Calculated properties

zinc-blende InP [F-43m], Sn on In's site, in its lowest form at each charge by r2SCAN meta-GGA -> diagonal component of the isotropic elastic dipole tensor, P_11 = P_22 = P_33 (charge state +1, E_F at VBM, positive for lattice expansion) 0.8 eV